Simulation summary

CsMgBr3 (cesium magnesium tribromide) in P63/mmc was studied in HSE06, where its calculated direct gap Eg,dir equals 5.316 eV.